Simulation summary

Task: estimate the r²SCAN result for Ba2Pt2Al (space group R-3m).
Answer: enthalpy of formation -0.85 eV per atom

Q: What does OFR2 give for HfZrTi2As2 (space group Cmcm)?
A: The enthalpy of formation is -1.00 eV per atom.

Q: What does MACE-MPA-0+D3(BJ) (machine-learned potential) give for CdZn5O6 (space group Cm)?
A: The enthalpy of formation is -1.49 eV per atom.

Task: estimate the HSE06 result for Al3 Mo8 Ni1 Rh4 (space group I4/mmm) (remark: doubtful: it includes the strain energy of another functional's geometry).
Answer: enthalpy of formation -0.15 eV per atom

Q: What does r²SCAN give for Au4 Hf1 Sc1 (space group C2/m)?
A: The enthalpy of formation is -0.77 eV per atom.

Q: What does HSE06 give for Cd2 Hg2 S1 Te3 (space group R3m) (remark: doubtful: it includes the strain energy of another functional's geometry)?
A: The enthalpy of formation is -0.41 eV per atom.

Q: What does LDA give for Ag5 Pt7 (space group C2/m) (remark: doubtful: it includes the strain energy of another functional's geometry)?
A: The enthalpy of formation is 0.01 eV per atom.

Q: What does PBEsol give for Ta11NbCr4 (space group Pm-3m)?
A: The enthalpy of formation is 0.08 eV per atom.